DFT results

Q: What does r2SCAN meta-GGA give for B in place of Si at the interface of C54-TiSi2(010) on Si(001) (1.35×10¹⁴ per cm²) (remark: another sort of site lies lower; the contact is strongly strained; an idealized interface; this method failed its lab check)?
A: The energy change on moving the impurity from the main interface site to a substitutional site in the silicon interior is 1.00 eV, the ΔE (substituting for Si in Si atomic layer 7, with respect to the main interfacial site) is 0.79 eV, the energy at the substitutional site in the third Si atomic layer relative to the main interface site is 0.39 eV, the substitutional impurity energy in the second atomic plane of silicon, referenced to the principal interface site is 0.00 eV, the site energy w.r.t. the main interface site (substitutional, 1st Si atomic layer) is 0.49 eV and the relative energy of the interface interstitial (main interface site as zero) is 0.10 eV.